With r²SCAN, we obtain for B3 N2 P1 (space group No. 44) (-1.6% [100] uniaxial strain) a distance from nitrogen to the furthest atom in its first coordination sphere of 1.648 Å and a mean transverse strain ε_trans of 0.174 %.
Calculations on Ga1 N8 Sc4 Y3 (space group No. 47) (+1% [100] uniaxial strain) with GGA-PBEsol yield a distance from nitrogen to the furthest atom in its first coordination sphere of 2.384 Å and a mean transverse strain ε_trans of -0.211 %.
With GGA-PBEsol, we obtain for Cr1 N2 W1 (space group No. 25) (+1% [010] uniaxial strain) a distance from nitrogen to the furthest atom in its first coordination sphere of 2.135 Å and a mean transverse strain ε_trans of -0.199 %.
Calculations on BN (space group Fmm2) (+0.75% biaxial strain in the (010) plane) with rev-vdW-DF2 yield a distance from nitrogen to the furthest atom in its first coordination sphere of 1.460 Å and a (010) out-of-plane strain of 0.063 %.
With GGA-PBEsol, we obtain for WMoN2 (space group Imm2) (-1% uniaxial strain along [010]) a distance from nitrogen to the furthest atom in its first coordination sphere of 2.172 Å and a mean transverse strain ε_trans of 0.284 %.
Calculations on N5 Sc3 Y2 (space group No. 12) ((100) plane strained biaxially by +2%) with r²SCAN yield a distance from nitrogen to the furthest atom in its first coordination sphere of 2.460 Å and a (100) out-of-plane strain of -0.882 %.
Calculations on Al1 In3 N4 (space group No. 6) ((001) plane strained biaxially by -3%) with r²SCAN yield a distance from nitrogen to the furthest atom in its first coordination sphere of 2.223 Å and a (001) out-of-plane strain of 2.597 %.
With r²SCAN, we obtain for Al2AsN (space group Cm) (+0.5% biaxial strain in the (010) plane) a distance from nitrogen to the furthest atom in its first coordination sphere of 2.066 Å and a (010) out-of-plane strain of -0.311 %.
With r²SCAN, we obtain for Si5GeN8 (space group Cc) (+2% biaxial strain in the (001) plane) a distance from nitrogen to the furthest atom in its first coordination sphere of 1.861 Å and a (001) out-of-plane strain of -1.038 %.
With GGA-PBE, we obtain for Al2 Ga3 In3 N8 (space group No. 8) ((100) plane strained biaxially by -3%) a distance from nitrogen to the furthest atom in its first coordination sphere of 2.183 Å and a (100) out-of-plane strain of 1.628 %.
With r²SCAN, we obtain for As3 Ga5 N2 (space group No. 44) (at a pressure of 12 GPa) a distance from nitrogen to the furthest atom in its first coordination sphere of 2.025 Å and a volume change of -9.917 %.
Calculations on Hf1 N3 Nb1 Ta1 (space group No. 44) with GGA-PBE yield a distance from nitrogen to the furthest atom in its first coordination sphere of 2.378 Å.
With GGA-PBE, we obtain for YGaAlN3 (space group P21) (+1.6% uniaxial strain along [010]) a distance from nitrogen to the furthest atom in its first coordination sphere of 2.020 Å and a mean transverse strain ε_trans of -0.435 %.
Calculations on Fe2 Ga1 N3 (space group No. 44) ((100) plane strained biaxially by +1.2%) with GGA-PBE yield a distance from nitrogen to the furthest atom in its first coordination sphere of 2.014 Å and a (100) out-of-plane strain of -0.974 %.
With GGA-PBEsol, we obtain for N2 Nb1 Ta1 (space group No. 44) ((100) plane strained biaxially by -1%) a distance from nitrogen to the furthest atom in its first coordination sphere of 2.210 Å and a (100) out-of-plane strain of 0.627 %.
With GGA-PBE, we obtain for Al1 N6 Sc3 Y2 (space group No. 12) (at a pressure of 10 GPa) a distance from nitrogen to the furthest atom in its first coordination sphere of 2.371 Å and a volume change of -4.822 %.